First-principles data

compound	space group	theory	result
Ag4MgSc3 (110)	P4/mmm	r2SCAN	E_surf 1.15 J m-2
O13Ti8	R-3	r2SCAN	Gibbs free energy of OH adsorption -0.55 eV